1. IrPt3Cu2Al3 (No. 25): r2SCAN meta-GGA mean atomic volume 16.3 A^3/atom
2. RbCd2Zn2As3 (P-4m2): PBE0 mean atomic volume 25.2 A^3/atom
3. Cd2Hg2S2SeTe (Amm2): DFT (PBEsol) mean atomic volume 28.2 A^3/atom
4. ZnHfO3 (Amm2): DFT (PBEsol) mean atomic volume 16.8 A^3/atom